Calculated properties

## triclinic scandium vanadium iron oxide Sc4VFe3O12 (P-1)
PBEsol results
remark: doubtful
formation energy: -2.6 eV per atom

## orthorhombic barium calcium cadmium arsenide BaCaCdAs2 (Cmc2_1)
LDA results
remark: doubtful: it includes the strain energy of another functional's geometry
formation energy: -1.0 eV per atom